Simulation summary

crystal; symmetry; system; functional; result
Sr2LiO2I; R-3m; -; SevenNet-l3i5 (machine-learned potential); cell volume per atom 24.5 Å^3/atom
Ca6MoW3O18; R3; -; r2SCAN; cell volume per atom 14.1 Å^3/atom
LaZr2Sn; Cmcm; -; MACE-MPA-0 (machine-learned potential); E_form -0.47 eV/atom
Ti2InN MAX phase; -; +1.6% biaxial strain in the (10-10) plane; PET-MAD-S 1.6 (machine-learned potential); "total energy per atom referenced to zero strain 5.740 meV per atom; mean in-plane stress σ∥ (positive = tensile) 3.983 GPa"
Ni3PdAu4Bi8; P-3m1; -; PET-OMat-S (machine-learned potential); bulk modulus K 76 GPa
PtFe6Ni7; P4/mmm; -; PBEsol; net spin moment 1.43 μ_B/atom
Ti2SeS; P-3m1; -; PBEsol; cell volume per atom 15.4 Å^3/atom
AgCu3; Pmmn; -; r2SCAN; cell volume per atom 13.0 Å^3/atom